First-principles data

SrHfO3 in its defect-pyrochlore form, stress-free, space group Fd-3m
functional: r²SCAN+rVV10
remark: not checked against measurements; the defect-pyrochlore cell's phonons weren't tested
average distance from Sr to its bonded neighbors: 2.577 Å
effective number of neighbours coordinating strontium: 6
average distance from Hf to its bonded neighbors: 2.084 Å
effective number of neighbours coordinating hafnium: 6

perovskite SrTiO3 with 1 Sr replaced by La and 1 Ti by Al in a supercell of 4 formula units, most stable candidate in the search, 0% biaxially strained (001) layer with P1 symmetry
functional: r²SCAN+rVV10
remark: not checked against measurements; for one orientation of the dopants
average distance from Sr to its bonded neighbors: 2.717 Å
smallest nearest-neighbor distance around Sr: 2.594 Å
effective number of neighbours coordinating strontium: 11.3
maximum deviation of strontium from its ideal crystallographic position: 0.08 Å
average distance from La to its bonded neighbors: 2.672 Å
smallest nearest-neighbor distance around La: 2.551 Å

ilmenite-structured SrSnO3, relaxed to zero stress, R-3 symmetry
functional: r²SCAN+rVV10
remark: not checked against measurements; the ilmenite-type cell's phonons weren't tested
average distance from Sr to its bonded neighbors: 2.495 Å
effective number of neighbours coordinating strontium: 5.7
average distance from Sn to its bonded neighbors: 2.090 Å
effective number of neighbours coordinating tin: 6

SrTiO3 in its defect-pyrochlore form, stress-free, space group Fd-3m
functional: r²SCAN+rVV10
remark: not checked against measurements; the defect-pyrochlore cell's phonons weren't tested
average distance from Sr to its bonded neighbors: 2.527 Å
effective number of neighbours coordinating strontium: 6
average distance from Ti to its bonded neighbors: 1.967 Å
effective number of neighbours coordinating titanium: 6

perovskite SrTiO3 supercell of 4 formula units with 1 Sr replaced by La and another 1 by Li, lowest in energy of the arrangements tried, relaxed to σij = 0, Cm space group
functional: r²SCAN+rVV10
remark: not checked against measurements
average distance from Sr to its bonded neighbors: 2.694 Å
smallest nearest-neighbor distance around Sr: 2.434 Å
effective number of neighbours coordinating strontium: 10.7
maximum deviation of strontium from its ideal crystallographic position: 0.18 Å
average distance from Li to its bonded neighbors: 2.151 Å
smallest nearest-neighbor distance around Li: 2.103 Å

Ruddlesden-Popper phase Sr4Hf3O10, relaxed to zero stress, P21/c symmetry
functional: r²SCAN+rVV10
remark: not checked against measurements; the Ruddlesden-Popper cell can't hold tilts that may lower it
average distance from Sr to its bonded neighbors: 2.655 Å
smallest nearest-neighbor distance around Sr: 2.428 Å
effective number of neighbours coordinating strontium: 7.4
maximum deviation of strontium from its ideal crystallographic position: 0.16 Å
average distance from Hf to its bonded neighbors: 2.076 Å
smallest nearest-neighbor distance around Hf: 2.063 Å

perovskite SrTiO3 with 1 Zr for Ti in 4 formula units, (001) film clamped to the lattice of SrRuO3, space group P4
functional: r²SCAN+rVV10
remark: not checked against measurements; functionals give different space groups; for one orientation of the dopants
average distance from Sr to its bonded neighbors: 2.731 Å
smallest nearest-neighbor distance around Sr: 2.562 Å
effective number of neighbours coordinating strontium: 10.7
maximum deviation of strontium from its ideal crystallographic position: 0.12 Å
average distance from Zr to its bonded neighbors: 2.068 Å
smallest nearest-neighbor distance around Zr: 2.063 Å

Ruddlesden-Popper phase Sr2HfO4, (001) epilayer with -2% biaxial strain, Pbca structure
functional: r²SCAN+rVV10
remark: not checked against measurements
average distance from Sr to its bonded neighbors: 2.620 Å
smallest nearest-neighbor distance around Sr: 2.443 Å
effective number of neighbours coordinating strontium: 6.5
maximum deviation of strontium from its ideal crystallographic position: 0.15 Å
average distance from Hf to its bonded neighbors: 2.066 Å
smallest nearest-neighbor distance around Hf: 2.049 Å

perovskite cell of 4 SrTiO3 units with 1 of its titanium atoms replaced by zirconium, (001)-oriented film under -1% biaxial strain, space group P1
functional: r²SCAN+rVV10
remark: not checked against measurements; for one orientation of the dopants
average distance from Sr to its bonded neighbors: 2.733 Å
smallest nearest-neighbor distance around Sr: 2.562 Å
effective number of neighbours coordinating strontium: 10.7
maximum deviation of strontium from its ideal crystallographic position: 0.12 Å
average distance from Zr to its bonded neighbors: 2.068 Å
smallest nearest-neighbor distance around Zr: 2.063 Å

perovskite SrTiO3 supercell of 8 formula units with 1 Ti replaced by W and 1 Sr removed, lowest arrangement found, stress-free, space group R3
functional: r²SCAN+rVV10
remark: not checked against measurements
average distance from Sr to its bonded neighbors: 2.723 Å
smallest nearest-neighbor distance around Sr: 2.581 Å
effective number of neighbours coordinating strontium: 11.4
maximum deviation of strontium from its ideal crystallographic position: 0.14 Å
average distance from Ti to its bonded neighbors: 1.945 Å
smallest nearest-neighbor distance around Ti: 1.859 Å

perovskite-phase SrTiO3, pseudomorphic (111) layer on LaNiO3, C2/m symmetry
functional: r²SCAN+rVV10
remark: not checked against measurements
average distance from Sr to its bonded neighbors: 2.699 Å
smallest nearest-neighbor distance around Sr: 2.575 Å
effective number of neighbours coordinating strontium: 11.3
maximum deviation of strontium from its ideal crystallographic position: 0.01 Å
average distance from Ti to its bonded neighbors: 1.934 Å
smallest nearest-neighbor distance around Ti: 1.929 Å

perovskite SrTiO3 with 1 La for Sr and 1 Al for Ti in 4 formula units, lowest arrangement found, (001) film clamped to the lattice of SrMoO3, space group P1
functional: r²SCAN+rVV10
remark: not checked against measurements; for one orientation of the dopants
average distance from Sr to its bonded neighbors: 2.745 Å
smallest nearest-neighbor distance around Sr: 2.595 Å
effective number of neighbours coordinating strontium: 11.3
maximum deviation of strontium from its ideal crystallographic position: 0.08 Å
average distance from La to its bonded neighbors: 2.677 Å
smallest nearest-neighbor distance around La: 2.541 Å

perovskite SrHfO3 supercell of 8 formula units with 1 Hf replaced by Ca and 1 O removed, lowest in energy of the arrangements tried, cell shape and volume relaxed, space group P1
functional: r²SCAN+rVV10
remark: not checked against measurements
average distance from Sr to its bonded neighbors: 2.668 Å
smallest nearest-neighbor distance around Sr: 2.423 Å
effective number of neighbours coordinating strontium: 7.5
maximum deviation of strontium from its ideal crystallographic position: 0.30 Å
average distance from Hf to its bonded neighbors: 2.072 Å
smallest nearest-neighbor distance around Hf: 1.882 Å

perovskite SrTiO3 with 1 Nb for Ti and 1 N for O in 8 formula units, lowest arrangement found, stress-free, space group P1
functional: r²SCAN+rVV10
remark: not checked against measurements
average distance from Sr to its bonded neighbors: 2.740 Å
smallest nearest-neighbor distance around Sr: 2.549 Å
effective number of neighbours coordinating strontium: 11.2
maximum deviation of strontium from its ideal crystallographic position: 0.12 Å
average distance from Ti to its bonded neighbors: 1.950 Å
smallest nearest-neighbor distance around Ti: 1.872 Å

perovskite cell of 8 SrTiO3 units with 4 of its strontium atoms replaced by calcium, one special quasirandom structure, (110) epitaxial film, biaxial misfit strain +2%, P1
functional: r²SCAN+rVV10
remark: not checked against measurements; for one orientation of the dopants
average distance from Sr to its bonded neighbors: 2.701 Å
smallest nearest-neighbor distance around Sr: 2.471 Å
effective number of neighbours coordinating strontium: 10.2
maximum deviation of strontium from its ideal crystallographic position: 0.20 Å
average distance from Ca to its bonded neighbors: 2.534 Å
smallest nearest-neighbor distance around Ca: 2.370 Å

perovskite cell of 4 SrTiO3 units with 1 of its titanium atoms replaced by hafnium, (001)-oriented film under +1% biaxial strain, space group P1
functional: r²SCAN+rVV10
remark: not checked against measurements; for one orientation of the dopants
average distance from Sr to its bonded neighbors: 2.747 Å
smallest nearest-neighbor distance around Sr: 2.578 Å
effective number of neighbours coordinating strontium: 10.6
maximum deviation of strontium from its ideal crystallographic position: 0.12 Å
average distance from Hf to its bonded neighbors: 2.060 Å
smallest nearest-neighbor distance around Hf: 2.039 Å

perovskite SrTiO3 with 1 Ti replaced by Mg and 2 Sr by La in a supercell of 4 formula units, lowest in energy of the arrangements tried, cell shape and volume relaxed, space group P1
functional: r²SCAN+rVV10
remark: not checked against measurements
average distance from Sr to its bonded neighbors: 2.714 Å
smallest nearest-neighbor distance around Sr: 2.503 Å
effective number of neighbours coordinating strontium: 10.0
maximum deviation of strontium from its ideal crystallographic position: 0.07 Å
average distance from La to its bonded neighbors: 2.622 Å
smallest nearest-neighbor distance around La: 2.410 Å

perovskite SrTiO3 supercell of 4 formula units with 1 Ti replaced by Sc and 1 H added interstitially, lowest in energy of the arrangements tried, cell shape and volume relaxed, space group P1
functional: r²SCAN+rVV10
remark: not checked against measurements
average distance from Sr to its bonded neighbors: 2.704 Å
smallest nearest-neighbor distance around Sr: 2.512 Å
effective number of neighbours coordinating strontium: 10.1
maximum deviation of strontium from its ideal crystallographic position: 0.28 Å
average distance from Ti to its bonded neighbors: 1.942 Å
smallest nearest-neighbor distance around Ti: 1.850 Å

Ruddlesden-Popper Sr2TiO4 with 1 Ti replaced by Zr per 4 formula units, relaxed to zero stress, P4/m symmetry
functional: r²SCAN+rVV10
remark: not checked against measurements
average distance from Sr to its bonded neighbors: 2.665 Å
smallest nearest-neighbor distance around Sr: 2.441 Å
effective number of neighbours coordinating strontium: 8.2
maximum deviation of strontium from its ideal crystallographic position: 0.12 Å
average distance from Zr to its bonded neighbors: 2.063 Å
smallest nearest-neighbor distance around Zr: 2.041 Å

perovskite SrTiO3 with 4 Ba for Sr in 8 formula units, one quasi-random cell, (001) film at +1% biaxial strain, space group Ama2
functional: r²SCAN+rVV10
remark: not checked against measurements; for one orientation of the dopants
average distance from Sr to its bonded neighbors: 2.770 Å
smallest nearest-neighbor distance around Sr: 2.658 Å
effective number of neighbours coordinating strontium: 11.7
maximum deviation of strontium from its ideal crystallographic position: 0.13 Å
average distance from Ba to its bonded neighbors: 2.822 Å
smallest nearest-neighbor distance around Ba: 2.745 Å

perovskite SrTiO3 with 1 Ti replaced by Ta and 1 O by N in a supercell of 4 formula units, lowest in energy of the arrangements tried, cell shape and volume relaxed, space group P4
functional: r²SCAN+rVV10
remark: not checked against measurements
average distance from Sr to its bonded neighbors: 2.736 Å
smallest nearest-neighbor distance around Sr: 2.612 Å
effective number of neighbours coordinating strontium: 11.0
maximum deviation of strontium from its ideal crystallographic position: 0.13 Å
average distance from Ti to its bonded neighbors: 1.956 Å
smallest nearest-neighbor distance around Ti: 1.855 Å

SrTiO3–BaTiO3 perovskite superlattice with (001) orientation, 1 and 1 cation planes in turn, stress-free, space group Cm
functional: r²SCAN+rVV10
remark: not checked against measurements
average distance from Sr to its bonded neighbors: 2.755 Å
smallest nearest-neighbor distance around Sr: 2.679 Å
effective number of neighbours coordinating strontium: 11.8
maximum deviation of strontium from its ideal crystallographic position: 0.10 Å
average distance from Ba to its bonded neighbors: 2.822 Å
smallest nearest-neighbor distance around Ba: 2.755 Å

perovskite SrTiO3 with 1 In for Ti and 1 F for O in 8 formula units, lowest arrangement found, stress-free, space group P1
functional: r²SCAN+rVV10
remark: not checked against measurements
average distance from Sr to its bonded neighbors: 2.717 Å
smallest nearest-neighbor distance around Sr: 2.484 Å
effective number of neighbours coordinating strontium: 10.5
maximum deviation of strontium from its ideal crystallographic position: 0.15 Å
average distance from Ti to its bonded neighbors: 1.946 Å
smallest nearest-neighbor distance around Ti: 1.789 Å

perovskite-phase SrZrO3, film orientation (001), biaxial strain +2%, space group Pnma (No. 62)
functional: r²SCAN+rVV10
remark: not checked against measurements
average distance from Sr to its bonded neighbors: 2.708 Å
smallest nearest-neighbor distance around Sr: 2.539 Å
effective number of neighbours coordinating strontium: 7.9
maximum deviation of strontium from its ideal crystallographic position: 0.16 Å
average distance from Zr to its bonded neighbors: 2.111 Å
smallest nearest-neighbor distance around Zr: 2.080 Å